{"formula": "the reaction AlFI* → AlI* + F* on Al-terminated γ-TiAl(110)", "xc": "rev-vdW-DF2", "breaking Al-F bond distance at the TS [angstrom]": 3.40, "imaginary frequency of the transition state (magnitude, rigid slab) [cm⁻¹]": 98, "q_ads(TS), net Bader charge [e]": -1.28, "zero-point energy contribution to the forward activation barrier [eV]": -0.02}